DFT results

## hydroxylated monoclinic HfO₂(1̄11) with 2.3×10¹⁴ cm⁻² terminal and 2.3×10¹⁴ cm⁻² bridging OH groups, reaction O-H* + Ta(NtBu)(NEt2)3 → O-Ta(NtBu)(NEt2)2* + HNEt2 (first ligand exchange), in-plane supercell area 1.31 nm²
r²SCAN+rVV10 results
Bader charge of the reacting H atom at the transition state: 0.58 e
Bader charge of the reacting Ta atom at the transition state: 2.54 e
Bader charge of the reacting N atom at the transition state: -1.20 e

## clean Mo(110), reaction C2H5O* + H2O → EtOH + OH* at a full inhibitor layer of ethanol (bound by EtOH → C2H5O* + ½ H2; 5.9 per nm²), in-plane cell area 1.54 nm²
r²SCAN+rVV10 results
remark: the reference surface relaxed to a lower form
Bader charge of the reacting H atom at the transition state: 0.65 e

## amorphous SiO2 with 4.1 OH per nm², reaction O-H* + Si(nPr)(OMe)3 → O-Si(nPr)(OMe)2* + MeOH (Si(nPr)(OMe)3 = trimethoxy(propyl)silane), 1.45 nm² cell
r²SCAN+rVV10 results
remark: one patch of a glass that a learned potential made; the slab has a lower form
Bader charge of the reacting H atom at the transition state: 0.66 e
Bader charge of the reacting Si atom at the transition state: 3.20 e

## amorphous Si₃N₄, surface groups: 4.3 NH₂/nm² + 4.3 NH/nm², reaction N-H* + Ta(NtBu)(NMe2)3 → N-Ta(NtBu)(NMe2)2* + HNMe2 (Ta(NtBu)(NMe2)3 = (tert-butylimido)tris(dimethylamido)tantalum), in-plane cell area 1.16 nm²
r²SCAN+rVV10 results
remark: crowded by its periodic images; one patch of a glass that a learned potential made; the slab has a lower form
Bader charge of the reacting H atom at the transition state: 0.47 e
Bader charge of the reacting Ta atom at the transition state: 2.54 e

## amorphous TiO₂ with 4.1×10¹⁴ OH/cm², reaction O-H* + HfCl4 → O-HfCl3* + HCl at a full inhibitor layer of 3-hexyne (bound by hexyne + H* → C6H11*; 2.7 per nm²), less one molecule per cell,, in-plane cell area 1.46 nm²
r²SCAN+rVV10 results
remark: an unconfirmed saddle; one patch of a glass that a learned potential made
Bader charge of the reacting H atom at the transition state: 0.49 e
Bader charge of the reacting Hf atom at the transition state: 2.55 e
Bader charge of the reacting Cl atom at the transition state: -0.55 e

## OH-covered wurtzite ZnO(0001) with 5.6 bridging OH groups per nm², reaction O-H* + Sn(NMe2)4 → O-Sn(NMe2)3* + HNMe2 (first ligand exchange), in-plane supercell area 1.08 nm²
r²SCAN+rVV10 results
remark: the polar slab has an unscreened field
Bader charge of the reacting H atom at the transition state: 0.55 e
Bader charge of the reacting Sn atom at the transition state: 2.35 e
Bader charge of the reacting N atom at the transition state: -1.20 e

## Cu₂O(100) with bridging OH at an areal density of 5.6/nm², standing in for copper's native oxide, reaction OH* + AcOH → OAc* + H2O (AcOH = acetic acid), in-plane cell area 1.43 nm²
r²SCAN+rVV10 results
Bader charge of the reacting H atom at the transition state: 0.65 e

## β-phase Ga₂O₃(010) surface after hydroxylation, with areal densities of 5.8 nm⁻² for terminal OH and 5.8 nm⁻² for bridging OH, reaction O-H* + ZnCl2 → O-ZnCl* + HCl (first ligand exchange), in-plane supercell area 1.37 nm²
r²SCAN+rVV10 results
remark: the saddle covers only a later part of the step
Bader charge of the reacting H atom at the transition state: 0.48 e
Bader charge of the reacting Zn atom at the transition state: 1.30 e
Bader charge of the reacting Cl atom at the transition state: -0.54 e